Calculated properties

- one H2O molecule on free-standing monolayer h-BN with a ten-atom hole (two fused rings) whose 8 rim atoms each carry one H, the relaxed defect's two sides differ, and one is called the upper: rev-vdW-DF2 on r2SCAN+rVV10 geometries (remark: r2SCAN+rVV10 missed its lab check on the few such cases measured; the molecule can also react with the sheet; partly strain, at r2SCAN+rVV10's lattice constant) barrier to pass through the sheet from its physisorption well on the upper side 0.105 eV